Simulation summary

[r2SCAN meta-GGA] Li₂Pt₂B (P4/mbm): solar absorptivity of a planar surface = 55 %, plasmonic figure of merit −ε′/ε″ at 633 nm = 0.00, spectral reflectance at 633 nm = 26 %, visible light transmittance of a film 10 nm thick = 52 %
[r2SCAN meta-GGA] RuB (P-6m2): solar absorptivity of a planar surface = 48 %, plasmonic figure of merit −ε′/ε″ at 633 nm = 0.00, spectral reflectance at 633 nm = 48 %, visible light transmittance of a film 10 nm thick = 31 %, absolute reflectance anisotropy between polarizations at 633 nm = 2 points, imaginary part of the interband dielectric function averaged over 800–2500 nm = 7.3
[r2SCAN meta-GGA] Li₆Pt₇Al₁₆ (Fm3̄m): solar absorptivity of a planar surface = 45 %, plasmonic figure of merit −ε′/ε″ at 633 nm = 0.00, spectral reflectance at 633 nm = 34 %, visible light transmittance of a film 10 nm thick = 40 %, absolute reflectance anisotropy between polarizations at 633 nm = 0 points, median-to-maximum ratio of the plasma frequencies along the three principal axes = 1
[r2SCAN+rVV10] Ca₂Ir₂Ge (Immm): solar absorptivity of a planar surface = 52 %, median-to-maximum ratio of the plasma frequencies along the three principal axes = 0.79, spectrally averaged (400–700 nm) volume-normalised absorption of a small nanosphere in water = 15.3 μm² per μm³
[r2SCAN meta-GGA] potarite (PdHg): solar absorptivity of a planar surface = 37 %, plasmonic figure of merit −ε′/ε″ at 800 nm = 0.69, spectral reflectance at 800 nm = 66 %, visible light transmittance of a film 10 nm thick = 32 %
[r2SCAN+rVV10] AgAuTe₂ (P3̄m1): solar absorptivity of a planar surface = 33 %, plasmonic figure of merit −ε′/ε″ at 633 nm = 0.62, spectral reflectance at 633 nm = 55 %, visible light transmittance of a film 10 nm thick = 42 %, absolute reflectance anisotropy between polarizations at 633 nm = 23 points, imaginary part of the interband dielectric function averaged over 800–2500 nm = 30.7
[r2SCAN meta-GGA] ThAu₂Si₂ (I4/mmm): solar absorptivity of a planar surface = 44 %, plasmonic figure of merit −ε′/ε″ at 633 nm = 0.00, spectral reflectance at 633 nm = 53 %, visible light transmittance of a film 10 nm thick = 18 %, absolute reflectance anisotropy between polarizations at 633 nm = 3 points, median-to-maximum ratio of the plasma frequencies along the three principal axes = 1
[r2SCAN+rVV10] Ti₂Ni₂In (P4/mbm): solar absorptivity of a planar surface = 41 %, plasmonic figure of merit −ε′/ε″ at 1064 nm = 0.00, spectral reflectance at 1064 nm = 63 %, visible light transmittance of a film 10 nm thick = 18 %, absolute reflectance anisotropy between polarizations at 1064 nm = 6 points
[r2SCAN meta-GGA] Zr₅Ga₃ (P6₃/mcm): solar absorptivity of a planar surface = 46 %, plasmonic figure of merit −ε′/ε″ at 633 nm = 0.00, spectral reflectance at 633 nm = 57 %, visible light transmittance of a film 10 nm thick = 22 %, absolute reflectance anisotropy between polarizations at 633 nm = 7 points, median-to-maximum ratio of the plasma frequencies along the three principal axes = 0.69
[r2SCAN+rVV10] Ba2Sb3 (Immm): solar absorptivity of a planar surface = 52 %, plasmonic figure of merit −ε′/ε″ at 1550 nm = 0.19, spectral reflectance at 1550 nm = 48 %, visible light transmittance of a film 10 nm thick = 36 %, absolute reflectance anisotropy between polarizations at 1550 nm = 55 points, median-to-maximum ratio of the plasma frequencies along the three principal axes = 0.49
[r2SCAN meta-GGA] Mg₂Pt₂Sn (P3m1): solar absorptivity of a planar surface = 39 %, plasmonic figure of merit −ε′/ε″ at 633 nm = 0.10, spectral reflectance at 633 nm = 51 %, visible light transmittance of a film 10 nm thick = 28 %, absolute reflectance anisotropy between polarizations at 633 nm = 8 points, median-to-maximum ratio of the plasma frequencies along the three principal axes = 0.99
[r2SCAN+rVV10] YBH (Cmcm): solar absorptivity of a planar surface = 55 %, plasmonic figure of merit −ε′/ε″ at 633 nm = 0.00, spectral reflectance at 633 nm = 32 %, visible light transmittance of a film 10 nm thick = 63 %, absolute reflectance anisotropy between polarizations at 633 nm = 28 points, median-to-maximum ratio of the plasma frequencies along the three principal axes = 0.60